DFT results

Q: What does r2SCAN+rVV10 give for tetragonal K₂MnCl₄Br₂ in I4/mmm, No. 139 (remark: doubtful: it includes the strain energy of another functional's geometry)?
A: The formation energy is -1.70 eV per atom.

Q: What does r2SCAN meta-GGA give for orthorhombic PtSe₂ in Pnma, No. 62 (remark: doubtful: it includes the strain energy of another functional's geometry)?
A: The formation energy is -0.34 eV per atom.

Task: estimate the MACE-MPA-0 (machine-learned potential) result for tetragonal MnReIr₈ in P4/m, No. 83.
Answer: formation energy -0.10 eV per atom

Task: estimate the DFT-LDA result for tetragonal MgZr₂Mo in P4/mmm, No. 123 (remark: doubtful: it includes the strain energy of another functional's geometry).
Answer: formation energy 0.01 eV per atom

Q: What does PET-OMat-S (machine-learned potential) give for orthorhombic Hf₃ZrTi₄Ge₄ in Amm2, No. 38?
A: The formation energy is -0.69 eV per atom.

Task: estimate the r2SCAN+SOC result for Nb3WMo4 in P4/mmm (remark: doubtful: it includes the strain energy of another functional's geometry).
Answer: formation energy -0.11 eV per atom

Q: What does r2SCAN meta-GGA give for monoclinic AgGe₂AsP₂ in Cc, No. 9?
A: The formation energy is 0.01 eV per atom.

Q: What does PET-OMAD-S (machine-learned potential) give for orthorhombic MgLu₃Rh₃Cu₂ in Amm2, No. 38?
A: The formation energy is -0.53 eV per atom.